First-principles data

formula	symmetry	case	method	remark	result
monoclinic zirconium(IV) oxide	-	Ag substituting for Zr, net magnetization 1 μB (q = -2), 0 μB (q = -3)	DD-r2SCAN	the host also self-traps holes; such values missed their lab check	Eem for hole capture at q = -3 (vertical, if radiative) 2.04 eV; vertical valence-band-to-defect transition energy, initial charge -2 4.45 eV
HfSiO4	I41/amd	Fe on Hf's site, net spin 6 μB at charge 0 and 5 μB at charge -1	DD-r2SCAN	the spin is unsure; such values missed their lab check	vertical luminescence energy for conduction-band electron capture, initial defect charge 0 5.65 eV; vertical valence-band-to-defect transition energy, initial charge 0 2.94 eV
hexagonal lanthanum sesquioxide	-	Ni substituting for La, N↑ − N↓ equivalent to 2 μB at q = -1 and 1 μB at q = -2, higher-lying local minimum at q = -1	DD-r2SCAN	it has rearranged away from the named sites; such values missed their lab check	vertical luminescence energy for conduction-band electron capture, initial defect charge -1 0.73 eV; E_opt (vertical), electron photoionization to the conduction band from charge -2 3.21 eV
wurtzite GaN	P63mc	Mn on Ga's site next to interstitial H, net spin 4 μB at charge +1 and 5 μB at charge 0	DD-r2SCAN	such values missed their lab check	vertical luminescence energy for conduction-band electron capture, initial defect charge +1 1.69 eV; E_opt (vertical), electron photoionization to the conduction band from charge 0 3.12 eV; Eem for hole capture at q = 0 (vertical, if radiative) 0.57 eV; vertical valence-band-to-defect transition energy, initial charge +1 2.00 eV